At the HSE06 on r2SCAN geometries level, an O atom (bonded to 2 In and 1 Ga; 3.34 Å from the defect) at interstitial H (charge +1; as a hydroxyl; nearest metals Ga at 2.5 Å, In at 2.7 Å, In at 2.8 Å, Ga at 3.1 Å and In at 3.1 Å) in InGaZnO4 in the amorphous state (remark: such values missed their lab check; a learned potential made the glass) shows an electric quadrupole coupling constant C_Q of the O-17 nucleus of 5.64 MHz.